Q: What does r2SCAN give for CrN (space group I4/mmm) (-1% biaxial strain in the (110) plane)?
A: The out-of-plane strain normal to (110) is 0.291 %.

Q: What does r2SCAN give for Ti2NiZn5 (space group I4/mmm) (+0.5% biaxial strain in the (110) plane)?
A: The out-of-plane strain normal to (110) is -0.682 %.

Q: What does r2SCAN give for Nb2Co3Al (space group P4/mmm) (+1.5% biaxial strain in the (110) plane)?
A: The out-of-plane strain normal to (110) is -1.718 %.

Task: estimate the r2SCAN result for Zn2InSb2 (space group I4/mmm) (-2.4% biaxial strain in the (110) plane).
Answer: out-of-plane strain normal to (110) 3.441 %

Task: estimate the r2SCAN result for Ta3Ni4 (space group I4/mmm) (-0.8% biaxial strain in the (110) plane).
Answer: out-of-plane strain normal to (110) 0.599 %

Q: What does r2SCAN give for Nb4O5 (space group P42/nmc) (-1.6% biaxial strain in the (110) plane)?
A: The out-of-plane strain normal to (110) is 1.262 %.

Task: estimate the r2SCAN result for Cu2CdSnTe4 (space group I-42m) (-2.4% biaxial strain in the (110) plane).
Answer: out-of-plane strain normal to (110) 2.054 %

Q: What does r2SCAN give for Sr3Ru2O7 (space group I4/mmm) (+2% biaxial strain in the (110) plane)?
A: The out-of-plane strain normal to (110) is -1.614 %.